With r²SCAN+rVV10, we obtain for a free-standing (111) slab of polar orthorhombic (Pca21) ZrO<sub>2</sub> with 6 cation layers (polar axis c, with 1 × (OH⁻ added on the positive face and H⁺ added on the negative face), doped with 1 Ge for Zr per 46 Å² cell, dopants in the outermost cation layer at the polarization's positive face) (remark: not checked against measurements) a solution energy (rutile GeO<sub>2</sub> consumed, monoclinic ZrO<sub>2</sub> formed) of 0.502 eV per Ge.
Calculations on a free-standing (110) film of 6 cation layers cut from rutile (P42/mnm) SnO2 (2×1 cell, bare, doped with 1 Ge for Sn per 43 Å² cell, dopants in the outermost cation layer) with PBEsol on r²SCAN+rVV10 geometries (remark: not checked against measurements) yield a solution energy (taking up rutile GeO2 and giving off rutile SnO2) of 0.325 eV per Ge and a Δ(E<sub>vac</sub>,near − E<sub>vac</sub>,far) on doping (faces near to and far from the dopants) of 0.21 eV.
With PBEsol on r²SCAN+rVV10 geometries, we obtain for a free-standing (001) slab of antipolar orthorhombic (Pbca) Hf<sub>0.5</sub>Zr<sub>0.5</sub>O<sub>2</sub> with 6 cation layers (indexed on a 10.0 × 5.2 × 5.1 Å cell, Hf and Zr in alternate planes, bare, doped with 1 Ge for Hf per 53 Å² cell, dopants in the second cation layer) (remark: not checked against measurements) a solution energy (rutile GeO<sub>2</sub> consumed, monoclinic HfO<sub>2</sub> formed) of 0.302 eV per Ge and a Δ(E<sub>vac</sub>,near − E<sub>vac</sub>,far) on doping (faces near to and far from the dopants) of 0.90 eV.